Relaxed structures from a DFT study of the reaction F* + BF2* → BF3 (ligand's removal by a reducing agent's fragment; following BF3 → BF2* + F*; the grafted B is bonded to two Cu of the surface) on bare Cu(111)

They can include metastable forms and reference structures, such as a clean host or a free molecule. Learned potentials proposed many of the starting structures, and made any amorphous part.

A slab (BCu64F3), relaxed in r2SCAN+rVV10 with the first 32 atoms held:
68
Lattice="10.07 0 0 -5.035 8.7209 0 0 0 22.5" pbc="T T F"
Cu 0 1.454 6
Cu 2.518 1.454 6
Cu 5.035 1.454 6
Cu 7.553 1.454 6
Cu -1.259 3.634 6
Cu 1.259 3.634 6
Cu 3.776 3.634 6
Cu 6.294 3.634 6
Cu -2.517 5.814 6
Cu 0 5.814 6
Cu 2.517 5.814 6
Cu 5.035 5.814 6
Cu -3.776 7.994 6
Cu -1.259 7.994 6
Cu 1.259 7.994 6
Cu 3.776 7.994 6
Cu 1.259 0.727 8.056
Cu 3.776 0.727 8.056
Cu 6.294 0.727 8.056
Cu 8.811 0.727 8.056
Cu 0 2.907 8.056
Cu 2.517 2.907 8.056
Cu 5.035 2.907 8.056
Cu 7.552 2.907 8.056
Cu -1.259 5.087 8.056
Cu 1.259 5.087 8.056
Cu 3.776 5.087 8.056
Cu 6.294 5.087 8.056
Cu -2.518 7.267 8.056
Cu 0 7.267 8.056
Cu 2.518 7.267 8.056
Cu 5.035 7.267 8.056
Cu 2.512 0.005 10.098
Cu 5.029 0.009 10.101
Cu 7.546 0.02 10.115
Cu 10.063 0.003 10.093
Cu 1.257 2.19 10.093
Cu 3.77 2.189 10.09
Cu 6.289 2.193 10.124
Cu 8.8 2.187 10.115
Cu 7.534 4.35 10.134
Cu -0.018 4.355 10.116
Cu 2.527 4.36 10.097
Cu 5.043 4.359 10.096
Cu -1.262 6.54 10.09
Cu 1.255 6.54 10.085
Cu 3.768 6.535 10.092
Cu 6.284 6.541 10.098
Cu 0.025 1.441 12.109
Cu 4.996 1.426 12.124
Cu 2.503 1.457 12.131
Cu 1.28 3.64 12.128
Cu 0.001 5.831 12.128
Cu 2.5 5.824 12.125
Cu 5.019 5.845 12.134
Cu -2.523 5.853 12.109
Cu -3.784 8 12.138
Cu -1.272 7.992 12.129
Cu 1.243 7.981 12.126
Cu 3.775 7.984 12.124
Cu 7.549 1.384 12.172
Cu 3.771 3.647 12.172
Cu -1.2 3.675 12.171
Cu 6.19 3.678 12.231
F 7.598 2.887 13.551
B 4.7 3.613 14.016
F 4.809 2.461 14.68
F 4.744 4.702 14.78

A slab (BCu64F3), relaxed in r2SCAN+rVV10 with the first 32 atoms held:
68
Lattice="10.07 0 0 -5.035 8.7209 0 0 0 22.5" pbc="T T F"
Cu 0 1.454 6
Cu 2.518 1.454 6
Cu 5.035 1.454 6
Cu 7.553 1.454 6
Cu -1.259 3.634 6
Cu 1.259 3.634 6
Cu 3.776 3.634 6
Cu 6.294 3.634 6
Cu -2.517 5.814 6
Cu 0 5.814 6
Cu 2.517 5.814 6
Cu 5.035 5.814 6
Cu -3.776 7.994 6
Cu -1.259 7.994 6
Cu 1.259 7.994 6
Cu 3.776 7.994 6
Cu 1.259 0.727 8.056
Cu 3.776 0.727 8.056
Cu 6.294 0.727 8.056
Cu 8.811 0.727 8.056
Cu 0 2.907 8.056
Cu 2.517 2.907 8.056
Cu 5.035 2.907 8.056
Cu 7.552 2.907 8.056
Cu -1.259 5.087 8.056
Cu 1.259 5.087 8.056
Cu 3.776 5.087 8.056
Cu 6.294 5.087 8.056
Cu -2.518 7.267 8.056
Cu 0 7.267 8.056
Cu 2.518 7.267 8.056
Cu 5.035 7.267 8.056
Cu 2.511 0.005 10.093
Cu 5.03 0.009 10.098
Cu 7.553 0.021 10.134
Cu 10.058 0.006 10.114
Cu 1.239 2.177 10.115
Cu 3.777 2.19 10.093
Cu 6.299 2.174 10.096
Cu 8.799 2.178 10.123
Cu -0.011 4.361 10.101
Cu 2.516 4.364 10.085
Cu 5.04 4.353 10.098
Cu 7.542 4.362 10.089
Cu -1.266 6.544 10.098
Cu 1.258 6.543 10.09
Cu 6.284 6.537 10.092
Cu 3.771 6.559 10.116
Cu 2.526 1.459 12.125
Cu 5.002 1.452 12.134
Cu 3.76 3.643 12.126
Cu -1.255 3.681 12.124
Cu 1.262 3.653 12.126
Cu -2.528 5.827 12.129
Cu -0.006 5.825 12.131
Cu 2.503 5.804 12.128
Cu 5.04 5.793 12.127
Cu -3.753 7.979 12.109
Cu -1.268 7.997 12.137
Cu 1.223 7.979 12.11
Cu 0.058 1.491 12.17
Cu 7.465 1.522 12.229
Cu 6.28 3.633 12.173
Cu 3.77 7.923 12.171
F 8.851 0.699 13.552
B 6.805 2.862 14.014
F 7.86 3.355 14.669
F 5.902 2.268 14.789

A slab (BCu64F3), relaxed in r2SCAN+rVV10 with the first 32 atoms held:
68
Lattice="10.07 0 0 -5.035 8.7209 0 0 0 22.5" pbc="T T F"
Cu 0 1.454 6
Cu 2.518 1.454 6
Cu 5.035 1.454 6
Cu 7.553 1.454 6
Cu -1.259 3.634 6
Cu 1.259 3.634 6
Cu 3.776 3.634 6
Cu 6.294 3.634 6
Cu -2.517 5.814 6
Cu 0 5.814 6
Cu 2.517 5.814 6
Cu 5.035 5.814 6
Cu -3.776 7.994 6
Cu -1.259 7.994 6
Cu 1.259 7.994 6
Cu 3.776 7.994 6
Cu 1.259 0.727 8.056
Cu 3.776 0.727 8.056
Cu 6.294 0.727 8.056
Cu 8.811 0.727 8.056
Cu 0 2.907 8.056
Cu 2.517 2.907 8.056
Cu 5.035 2.907 8.056
Cu 7.552 2.907 8.056
Cu -1.259 5.087 8.056
Cu 1.259 5.087 8.056
Cu 3.776 5.087 8.056
Cu 6.294 5.087 8.056
Cu -2.518 7.267 8.056
Cu 0 7.267 8.056
Cu 2.518 7.267 8.056
Cu 5.035 7.267 8.056
Cu 2.513 0.004 10.092
Cu 5.031 0.02 10.115
Cu 7.546 0.007 10.098
Cu 10.063 0.004 10.097
Cu -1.265 2.19 10.091
Cu 1.25 2.19 10.092
Cu 3.777 2.188 10.115
Cu 6.287 2.193 10.124
Cu -0.019 4.361 10.097
Cu 2.525 4.356 10.116
Cu 5.042 4.35 10.134
Cu 7.532 4.359 10.093
Cu -3.777 6.54 10.101
Cu -1.263 6.535 10.095
Cu 1.25 6.541 10.084
Cu 3.767 6.542 10.089
Cu 2.477 1.442 12.108
Cu 7.575 1.424 12.121
Cu -0.002 1.457 12.126
Cu 1.222 3.64 12.128
Cu -2.518 5.84 12.138
Cu 0.004 5.824 12.128
Cu 2.499 5.833 12.129
Cu 5.021 5.854 12.108
Cu -3.785 8 12.133
Cu -1.274 7.985 12.123
Cu 1.258 7.981 12.129
Cu 3.772 7.995 12.131
Cu 5.026 1.385 12.174
Cu -1.269 3.649 12.171
Cu 3.701 3.676 12.172
Cu 6.383 3.677 12.233
F 4.967 2.889 13.551
B 7.854 3.711 14.013
F 7.767 2.583 14.716
F -2.268 4.826 14.743

A slab (BCu64F3), relaxed in r2SCAN+rVV10 with the first 32 atoms held:
68
Lattice="10.07 0 0 -5.035 8.7209 0 0 0 22.5" pbc="T T F"
Cu 0 1.454 6
Cu 2.518 1.454 6
Cu 5.035 1.454 6
Cu 7.552 1.454 6
Cu -1.259 3.634 6
Cu 1.259 3.634 6
Cu 3.776 3.634 6
Cu 6.294 3.634 6
Cu -2.518 5.814 6
Cu 0 5.814 6
Cu 2.518 5.814 6
Cu 5.035 5.814 6
Cu -3.776 7.994 6
Cu -1.259 7.994 6
Cu 1.259 7.994 6
Cu 3.776 7.994 6
Cu 1.259 0.727 8.056
Cu 3.776 0.727 8.056
Cu 6.294 0.727 8.056
Cu 8.811 0.727 8.056
Cu 0 2.907 8.056
Cu 2.518 2.907 8.056
Cu 5.035 2.907 8.056
Cu 7.552 2.907 8.056
Cu -1.259 5.087 8.056
Cu 1.259 5.087 8.056
Cu 3.776 5.087 8.056
Cu 6.294 5.087 8.056
Cu -2.518 7.267 8.056
Cu 0 7.267 8.056
Cu 2.518 7.267 8.056
Cu 5.035 7.267 8.056
Cu 2.514 0.003 10.092
Cu 5.034 0.008 10.119
Cu 7.537 0.007 10.112
Cu 10.065 0.005 10.089
Cu 1.257 2.186 10.088
Cu 3.786 2.174 10.119
Cu 6.288 2.193 10.137
Cu 8.79 2.177 10.123
Cu -2.518 4.361 10.072
Cu -0.006 4.362 10.094
Cu 2.508 4.362 10.085
Cu 5.032 4.365 10.092
Cu -1.279 6.532 10.11
Cu 3.777 6.536 10.102
Cu 6.29 6.538 10.099
Cu 1.252 6.564 10.115
Cu 0.016 1.457 12.126
Cu 2.497 1.457 12.132
Cu -1.241 3.646 12.131
Cu 1.257 3.637 12.128
Cu 3.755 3.649 12.124
Cu -0.011 5.806 12.126
Cu 2.513 5.804 12.123
Cu 5.014 5.826 12.148
Cu -3.781 8.005 12.127
Cu -1.304 7.971 12.113
Cu 3.799 7.984 12.104
Cu 4.969 1.502 12.184
Cu 7.609 1.486 12.174
Cu 6.297 3.709 12.157
Cu -2.539 5.793 12.194
Cu 1.249 7.93 12.179
F 6.286 0.737 13.547
B 6.838 4.795 13.98
F -2.324 4.145 14.713
F 5.899 5.414 14.701
